First-principles data

Neutral V<sub>Si</sub> (next to 3 Co, 4 Hf, 1 Si and 1 Zr) in Co<sub>2</sub>Hf<sub>2</sub>Si<sub>3</sub>Zr (Cmcm) (pure-element reservoirs, 48-atom supercell) was studied in DFT (PBEsol), where its defect formation energy equals 3.38 eV.

Within DFT (PBEsol), a neutral O interstitial in Pt2BiSb (P-6m2) (32-atom cell, from the pure elements) is found to have a defect formation energy of -0.09 eV.

Neutral H<sub>i</sub> in AcCl<sub>4</sub>K (P4/mmm) (pure-element reservoirs, 24-atom supercell) was studied in r2SCAN meta-GGA, where its defect formation energy equals 2.20 eV.

A neutral Ru-on-Sc antisite in ScNbRuRh (F-43m) (32-atom cell, from the pure elements) was studied in PET-OMat-S (machine-learned potential), where its defect formation energy equals 1.81 eV.

Within r2SCAN meta-GGA, neutral In<sub>Al</sub> in AlB<sub>2</sub>InP<sub>4</sub> (Pmm2) (pure-element reservoirs, 32-atom supercell) is found to have a defect formation energy of 1.30 eV.

A neutral Al-on-Ni antisite in NiCu2Al4 (I4/mmm) (28-atom cell, from the pure elements) was studied in optB88-vdW (remark: doubtful: it includes the strain energy of another functional's geometry), where its defect formation energy equals 2.56 eV.

A neutral Mg interstitial in Mg2Cd3Zn3O8 (Pm) (32-atom cell, from the pure elements) was studied in DFT (PBEsol), where its defect formation energy equals -0.45 eV.

Within HSE06 hybrid DFT, neutral Rh<sub>In</sub> in In<sub>2</sub>Mg<sub>6</sub>Rh (P31m) (pure-element reservoirs, 54-atom supercell) (remark: doubtful: it includes the strain energy of another functional's geometry) is found to have a defect formation energy of -0.62 eV.

Within rVV10, neutral Cu<sub>i</sub> in Br<sub>2</sub>I<sub>2</sub>Zr (P-1) (pure-element reservoirs, 30-atom supercell) (remark: doubtful: it relaxed to a cell whose proportions differ from the given one's by over 8%) is found to have a defect formation energy of 1.36 eV.

Within MACE-MPA-0 (machine-learned potential), neutral Sb<sub>P</sub> (site 1 of 2) in AsGa<sub>6</sub>P<sub>2</sub>Sb<sub>3</sub> (P3m1) (pure-element reservoirs, 36-atom supercell) is found to have a defect formation energy of 0.25 eV.

Neutral V<sub>Zr</sub> (next to 2 S and 4 Se) in HfSSe<sub>3</sub>Zr (P2/m) (pure-element reservoirs, 24-atom supercell) was studied in DFT-LDA (remark: doubtful: it includes the strain energy of another functional's geometry), where its defect formation energy equals 7.33 eV.

Within MACE-MPA-0 (machine-learned potential), a neutral Sc-on-In antisite in ScIr2In (Fm-3m) (32-atom cell, from the pure elements) is found to have a defect formation energy of -1.78 eV.